Computed values

crystal & symmetry & case & functional & remark & overall reaction energy per atom removed [eV] \\
\hline
F-terminated m-HfO$_2$($\bar{1}$11) (18.3 F nm⁻²) & - & reaction Hf* + 4 F* + 2 Si(CH3)3(OCH3)(g) → Hf vacancy + HfF2(OCH3)2(g) + 2 SiF(CH3)3(g) at a top Hf atom (originally bonded to 6 F; already out on the surface, 6.3 Å from its lattice site), 1.31 nm² supercell with the surface rebuilt & rev-vdW-DF2//r2SCAN+rVV10 & r2SCAN+rVV10 missed its lab check on which materials etch; the surface has many rebuilt forms, and lower ones may exist; the surface is metastable, as it has a lower form & 1.76 \\
bulk InF$_3$ crystal & R-3c & etch reaction InF3(s) + en(g) → InF3(en)(g) (en = ethylenediamine) & HSE06-D3(BJ)//r2SCAN+rVV10 & only r2SCAN+rVV10 has a lab check's verdict & 1.19 \\
ZrF$_4$ in amorphous form & - & reaction Zr* + 4 F* + 3 SiBr4(g) → Zr vacancy + ZrFBr3(g) + 3 SiFBr3(g) at a top Zr atom (originally bonded to 6 F), 1.39 nm^2 surface supercell & HSE06-D3(BJ)//r2SCAN+rVV10 & r2SCAN+rVV10 missed its lab check on which materials etch; one site of one small amorphous model & 1.85 \\
GaF3(01-12) at its fivefold site & - & reaction Ga* + 3 F* + 2 CO(g) → Ga vacancy + GaF3(CO)2(g) at a top Ga atom (originally bonded to 5 F), 2.01 nm² cell & rev-vdW-DF2//r2SCAN+rVV10 & not checked against measurements & 2.94 \\
bulk SrF$_2$ crystal & Fm-3m & etch reaction SrF2(s) + 2 CO(g) → SrF2(CO)2(g) & r2SCAN+rVV10 & - & 3.94 \\
bulk HfF$_4$ crystal & C2/c & etch reaction HfF4(s) + 2 N2H4(g) → HfF4(N2H4)2(g) & r2SCAN+rVV10 & - & 0.36 \\
YF$_3$ (010) surface & - & reaction Y* + 3 F* + 2 SiBr4(g) → Y vacancy + YFBr2(g) + 2 SiFBr3(g) at a top Y atom (originally bonded to 8 F), 1.66 nm^2 surface supercell & RPBE//r2SCAN+rVV10 & r2SCAN+rVV10 missed its lab check on which materials etch & 2.66 \\
LaF$_3$ (0001) surface & - & reaction La* + 3 F* + 2 NH3(g) → La vacancy + LaF(NH2)2(g) + 2 HF(g) at a top La atom (originally bonded to 9 F), 1.33 nm^2 surface supercell & r2SCAN+rVV10 & this method missed its lab check on which materials etch & 9.47 \\
bulk LaCl$_3$ crystal & P63/m & etch reaction LaCl3(s) + 2 Htfac(g) → LaCl(tfac)2(g) + 2 HCl(g) (tfac = trifluoroacetylacetonate) & r2SCAN+rVV10 & - & 2.62 \\
MgF$_2$ (110) surface & - & reaction Mg* + 2 F* + 2 Hacnac(g) → Mg vacancy + Mg(acnac)2(g) + 2 HF(g) (acnac = 4-iminopent-2-en-2-olate) at a top Mg atom (originally bonded to 5 F), 1.58 nm^2 surface supercell & RPBE//r2SCAN+rVV10 & r2SCAN+rVV10 missed its lab check on which materials etch & 3.79 \\